Calculated properties

With PBEsol, we obtain for CMoN2Nb3 (Immm, #71) a lowest Γ-point phonon frequency excluding acoustic modes (imaginary reported as negative) of 131.7 cm-1.